## ThK<sub>2</sub>Sb<sub>2</sub> in Ibam, no spin
r²SCAN+rVV10 results
calculated smallest valence-to-conduction band separation at the same k-point: 1.06 eV

## Sn<sub>2</sub>SiO<sub>4</sub> in P2
r²SCAN+rVV10 results
cell volume per atom: 15.2 Å³ per atom

## Ir<sub>2</sub>SiO<sub>6</sub> in P-42<sub>1</sub>m
r2SCAN results
calculated energy gap: 0.00 eV

## Sn<sub>3</sub>Fe<sub>13</sub> in Pm-3m
r2SCAN results
density: 8.41 g/cm3
energy relative to the most stable decomposition products: 66 meV/atom
atomization energy per atom: 4.34 eV atom⁻¹
density of states at the Fermi energy: 0.49 per eV per atom